First-principles data

r2SCAN ΔSCF on r2SCAN+rVV10 geometries gives a Sn atom (in C2H7O3Sn; bonded to 3 O, and to 2 O of the surface) of the adsorbed product of the step O-Sn(OMe)3* + H2O → O-Sn(OH)(OMe)2* + MeOH (earlier: Sn(OMe)4 monomer binds at O-H and loses OMe as MeOH) on (0001) face of wurtzite-structure ZnO after hydroxylation, carrying 5.6 OH bridges per nm² (θ = 0.92 nm⁻²) (remark: its lab check passed, but had no case like this; the slab has an unscreened polarization field; the slab's own field lowers the top's lines by roughly 0.2 eV against the substrate's; its calibration, in a metal, may not carry over; the product may have lower forms) a Sn 3d5/2 binding energy (referenced to the vacuum level of the adsorbate-free surface, calibrated to one measured line) of 489.73 eV.
PBEsol ΔSCF on r2SCAN+rVV10 geometries gives a Sn atom (bonded to 4 Cl, and to Ir of the surface) of intact adsorbed SnCl4 on Ir(111), with a quarter layer of O in fcc hollows (2×2) (coverage 0.98 per nm²) (remark: its lab check passed, but had no case like this; its calibration, in a metal, may not carry over; at best metastable, as a reacted form is lower) a Sn 3d5/2 binding energy (referenced to the Fermi level, calibrated to one measured line) of 485.64 eV.
HSE06 ΔSCF on r2SCAN+rVV10 geometries predicts that a Sn atom (in C6H18N3Sn; bonded to 3 N, and to O of the surface) of the adsorbed product of the step O-H* + Sn(NMe2)4 → O-Sn(NMe2)3* + HNMe2 on hydroxylated bixbyite In2O3(111), with 3.4 bridging OH per nm² (coverage 0.56 per nm²) (remark: its lab check passed, but had no case like this; its calibration, in a metal, may not carry over; the product may have lower forms) has a Sn 3d5/2 binding energy (referenced to the vacuum level of the adsorbate-free surface, calibrated to one measured line) of 491.13 eV.
PBEsol ΔSCF on HSE06 geometries gives an added Sn atom (bonded to 6 O at 1.98 to 2.21 Å; 2.7 Å into the amorphous InGaZnO4 from the interface) at Sn on Ga's site with added H (charge +2; 2.0 Å into the amorphous InGaZnO4 from the interface) in a stack of Al₂O₃ on InGaZnO₄ (both amorphous) (remark: atoms' shifts narrowly missed their lab check; one small model of the interface; includes a wider rearrangement of the stack) a Sn 3d5/2 photoelectron binding energy E_b (from the a-InGaZnO₄ valence-band top, scale anchored to one experimental line) of 485.27 eV.